Computed values

UI3Cl in No. 12 / r2SCAN+rVV10 / computed bandgap energy 0.77 eV
CsAgPuTe$_3$ in Cmcm / HSE06 hybrid DFT (remark: HSE06 closes the semilocal gap, though in our runs on magnetic salts it nearly always widened so narrow a gap, so its electrons may have settled in another state) / computed bandgap energy 0.00 eV
La$_2$CoSnO$_6$ in C2/m / HSE06 hybrid DFT / computed bandgap energy 4.21 eV
Cs$_2$KMg$_2$Br$_7$ in I4/mmm / HSE06 hybrid DFT / computed bandgap energy 4.50 eV
Cd$_3$In$_2$Te$_6$ in C2 / r2SCAN+rVV10 / computed bandgap energy 1.11 eV [experiment: Cd3In2Te6 (phase not stated): optical gap = 1.16 eV (single crystal, p-type)]
RbKF$_2$ in R$\bar{3}$m / r2SCAN meta-GGA / computed bandgap energy 6.65 eV
AlThI in P$\bar{3}$m1 / HSE06 hybrid DFT / computed bandgap energy 0.00 eV
SrCa$_2$Zn$_2$Si$_2$ in R$\bar{3}$m / r2SCAN+rVV10 / computed bandgap energy 0.00 eV
sillenite-type Bi$_{12}$CrO$_{20}$ / r2SCAN+U / computed bandgap energy 1.65 eV
Sr$_2$FePtO$_6$ in P2$_1$/c / HSE06 hybrid DFT / computed bandgap energy 0.40 eV
Li$_5$BrO$_6$ in C2/m / HSE06 hybrid DFT / computed bandgap energy 3.39 eV
Ba$_4$Y$_2$Cu$_5$PdO$_{14}$ in Pmmm / r2SCAN+U / computed bandgap energy 0.00 eV